DFT results

AlNaBr4 in Cmcm, orthorhombic by r2SCAN+rVV10 -> heat of formation -1.43 eV atom⁻¹
In2PdMg2 in P4/mmm, tetragonal by r2SCAN+rVV10 -> heat of formation -0.35 eV atom⁻¹
SnTl4Te3 in I4/mcm, tetragonal by r2SCAN+rVV10 -> heat of formation -0.34 eV atom⁻¹
ZnSrI4 in I222, orthorhombic by r2SCAN+rVV10 -> heat of formation -1.26 eV atom⁻¹
PtCs3Ge4 in Pmmn, orthorhombic by r2SCAN+rVV10 -> heat of formation -0.33 eV atom⁻¹
Au3La in Fm-3m, cubic by r2SCAN -> heat of formation -0.70 eV atom⁻¹
Hg3Ba3Si2O8 in C2/m, monoclinic by r2SCAN+rVV10 -> heat of formation -2.40 eV atom⁻¹
Al2Ba2I in P6_3/mmc, hexagonal by r2SCAN+rVV10 -> heat of formation -0.91 eV atom⁻¹